[r²SCAN] Ba2Au4InSi3 (P-4m2): average QTAIM atomic volume of Ba = 24.5 Å3, average QTAIM atomic volume of Au = 25.3 Å3, average QTAIM atomic volume of In = 20.2 Å3, average QTAIM atomic volume of Si = 18.1 Å3
[r²SCAN] Ni12 Pd2 Si7 (P6̄, #174): Im ε_inter at ħω = 0.5 eV = 46, Im ε_inter at ħω = 0.75 eV = 24, Im ε_inter at ħω = 1 eV = 28, Im ε_inter at ħω = 1.25 eV = 23, Im ε_inter at ħω = 1.5 eV = 21, Im ε_inter at ħω = 2 eV = 20
[r²SCAN+U+rVV10] Cl8 Cr1 Ga2 (C2/m, #12): hole effective mass along a = 5.3 m_0, hole mass along the b-axis = 18 m_0
[r²SCAN] KCmS₄ (P4/nbm, #125): spacing between the uppermost valence band and the next one of like spin = 0.59 eV
[r²SCAN] Al1 B2 Fe5 W2 (P4/mbm, #127): enthalpy of formation = -0.13 eV per atom
[r²SCAN+rVV10] K1 Na1 Pu1 Se3 (P2₁/m, #11): magnitude of e²qQ/h at the Na site = 0.262 MHz, max. NQR freq. (Na) = 0.146 MHz
[r²SCAN] Mo3 Ta2 Ti3 (Immm, #71): unscreened plasma energy of the conduction electrons = 5.52 eV, unscreened plasma energy (minimum over polarisation directions) = 5.13 eV, first (lowest) plasmon energy = 11.31 eV, negative of the ratio of the real to the imaginary part of the permittivity at 633 nm = 0.08, fraction of incident sunlight absorbed by an opaque specimen = 34 %, T_vis of a 10 nm film = 19 %
[r²SCAN] Ca3 Ge13 Rh4 (Pm3̄n, #223): average QTAIM atomic volume of Ca = 13.0 Å3, average QTAIM atomic volume of Rh = 19.2 Å3, average QTAIM atomic volume of Ge = 19.3 Å3
[r²SCAN] Ho2Fe17C3 (R-3m): enthalpy of formation = -0.07 eV per atom
[r²SCAN] B2 LuMg (Pm-3m): CIELAB lightness = 79, a* = 2, CIE b* = 3, CIE 1976 a,b chroma = 4
[r²SCAN] Rh1 Ti1 V1 (Cmmm, #65): n(Ti 3d) per atom summed over filled states = 2.8, centre of gravity of the occupied Ti 3d states with respect to the Fermi energy = -2.46 eV, n(V 3d) per atom summed over filled states = 3.9, centre of gravity of the occupied V 3d states with respect to the Fermi energy = -1.56 eV, n(Rh 4d) per atom summed over filled states = 8.3, centre of gravity of the occupied Rh 4d states with respect to the Fermi energy = -3.60 eV
[r²SCAN] Bi1 O6 Sb1 Sr1 (P3̄1c, #163): band gap pressure coefficient = 35.5 meV/GPa, computed slope of Eg versus the natural logarithm of volume = -2.87 eV, computed direct-gap volume deformation potential aV = -3.17 eV, incompressibility K = 80.9 GPa
[r²SCAN+rVV10] La8Si3Sb3 (C2): mean net atomic charge of La from Bader analysis = 1.34 e, mean net atomic charge of Si from Bader analysis = -1.90 e, mean net atomic charge of Sb from Bader analysis = -1.68 e
[r²SCAN] Ir1 La1 Pt1 Sn2 (P4/nmm, #129): enthalpy of formation = -0.82 eV per atom
[r²SCAN] Ge2 Ni1 Rh4 (R3̄m, #166): mean net atomic charge of Ni from Bader analysis = 0.31 e, mean net atomic charge of Rh from Bader analysis = -0.32 e, mean net atomic charge of Ge from Bader analysis = 0.49 e
[r²SCAN+rVV10] C32H30S2 (P-1): NN C–H separation = 1.08 Å, C–C nearest-neighbor distance = 1.36 Å, NN C–S separation = 1.76 Å
[r²SCAN] Ba2Zn3 (Cmce): bandwidth of hyperbolic dispersion = 0.00 eV, average imaginary part of the interband relative permittivity (800–2500 nm) = 40
[r²SCAN+U+rVV10] népouite (Ni₃Si₂O₅(OH)₄) (P31m, #157): energy separation between the spin-up and spin-down valence band maxima = 0.93 eV, width of the fully spin-polarized energy window above the CBM = 0.09 eV
[r²SCAN] Ba1 Cu1 In3 (I4mm, #107): bulk modulus K = 49 GPa
[r²SCAN+rVV10] Cl4 F2 In2 Np1 (C2/m, #12): me* = 25.00 m_0
[r²SCAN] Al1 Mn1 Pt1 Ti1 (F4̄3m, #216): electronic band gap at the r2SCAN level without SOC = 0.48 eV
[r²SCAN+U+rVV10] Mn1 O6 Te1 Tl2 (P3̄1c, #163): NN Mn–O separation = 1.91 Å, NN Te–O separation = 1.93 Å, NN Tl–O separation = 2.49 Å
[r²SCAN] Ac2 K1 O5 Ru1 (P4/mbm, #127): n(K 3p) per atom summed over filled states = 5.9, DOS-weighted average of E − E_VBM over occupied K 3p states = -13.18 eV, n(Ac 6d) per atom summed over filled states = 1.1, DOS-weighted average of E − E_VBM over occupied Ac 6d states = -2.76 eV, n(Ac 5f) per atom summed over filled states = 0.4, DOS-weighted average of E − E_VBM over occupied Ac 5f states = -2.22 eV
[r²SCAN+rVV10] Ce2 Rb3 S6 Y1 (C2/m, #12): me* = 1.10 m_0
[r²SCAN+rVV10] Ba6 Br1 I3 P2 (C2/m, #12): mean net atomic charge of Ba from Bader analysis = 1.27 e, mean net atomic charge of P from Bader analysis = -2.00 e, mean net atomic charge of I from Bader analysis = -0.91 e, mean net atomic charge of Br from Bader analysis = -0.92 e
[r²SCAN] Al2 Au5 Bi1 (Immm, #71) (remark: elastically unstable): elastic modulus c11 = 113 GPa, elastic modulus c12 = 91.0 GPa, elastic modulus c13 = 85.8 GPa, elastic modulus c22 = 171 GPa, elastic modulus c23 = 95.4 GPa, elastic modulus c33 = 117 GPa
[r²SCAN] N11 P6 Rb3 (P4₁32, #213): NN P–N separation = 1.59 Å, NN Rb–N separation = 2.89 Å
[r²SCAN] Ag2 Ga5 Zn5 (C2/m, #12): reflectance (λ = 450 nm) = 81 %, reflectance (λ = 550 nm) = 81 %, reflectance (λ = 633 nm) = 81 %, reflectance (λ = 650 nm) = 82 %
[r²SCAN] Ba2PuPoO6 (C2/m): local magnetic moment on Pu = 3.57 Bohr magnetons
[r²SCAN] Co1 Pd2 Te2 (Ibam, #72): principal component of the electric field gradient at the cobalt site = 2.65 ×10²¹ V/m², EFG asymmetry parameter η at the Co site = 0.14, magnitude of e²qQ/h at the Co site = 26.9 MHz, max. NQR freq. (Co) = 5.76 MHz, principal component of the electric field gradient at the palladium site = -3.38 ×10²¹ V/m², EFG asymmetry parameter η at the Pd site = 0.93
[r²SCAN+rVV10] P4 Sb1 Sr8 (C2/m, #12) (remark: metallic, and in good metals electrons carry most of the heat): B/G ratio = 2.09, longitudinal acoustic velocity = 3.51 km s⁻¹, transverse elastic wave velocity vt = 1.89 km s⁻¹, Debye sound velocity vD = 2.11 km s⁻¹, Debye temperature = 183 K, κ_min = 0.34 W m⁻¹ K⁻¹
[r²SCAN shifted to the HSE06 gap] Na4AgF5 (Immm): refractive index along the a axis at 589 nm = 1.45, b-axis refractive index at 589 nm = 1.47, c-axis refractive index at 589 nm = 1.44